DFT results

| crystal | symmetry | system | measured | method | remark | electron affinity [eV] |
|---|---|---|---|---|---|---|
| LaSO(110) surface | Cmce | 13.4 Å thick layer | - | DFT-PBEsol | - | 1.79 |
| CaAl2Si2 | - | (11-20) film, about 8 Å thick, with Mg for the outermost Ca | - | DFT-PBEsol | - | 4.06 |
| half-Heusler TiPtGe(110) surface | - | 4.2 Å thick layer | - | DFT-r2SCAN | - | 4.09 |
| BiSbSeTe2 | Pm | 2D sheet, layer count 1 | - | rev-vdW-DF2 | doubtful | 4.67 |
| CsRbCu2O4 | Amm2 | (010) surface, 5.1 Å film | - | DFT-PBEsol | - | 2.07 |
| sylvite (muriate of potash) | - | (110) surface plane, 6.8 Å thick layer | KCl (Fm-3m): electron affinity = 0.413 eV | DFT-r2SCAN | - | 1.01 |
| palladium disulfide | - | 2D sheet | - | vdW-DF2 | - | 4.51 |
| Al3AsSb2(010) surface | Imm2 | 12.7 Å thick layer | - | PBE+D3(BJ) | - | 4.17 |
| Ga3Te2Se | Cm | sheet, 1 layer | - | r²SCAN+rVV10 | - | 3.48 |
| ordered Mg0.5Zn0.5O(11-20) surface | R3m | 4.9 Å thick layer | - | DFT-PBE | - | 3.44 |
| ordered ZnSe0.5Te0.5(11-20) surface | R3m | 8.4 Å thick layer | - | DFT-PBE | - | 3.78 |
| Bi2S3 | - | sheet | - | DFT-PBE | - | 5.36 |